{"formula": "rhombohedral HfO12Zn4Zr3", "sg": "R3", "xc": "GGA-PBEsol", "density [g/cm³]": 6.502, "mean distance to the nearest neighbour [Å]": 2.009, "lattice constant a [Å]": 5.286, "lattice constant c [Å]": 28.68, "mean distance from Zr to its 6 nearest neighbours [Å]": 2.102, "mean distance from Hf to its 6 nearest neighbours [Å]": 2.081}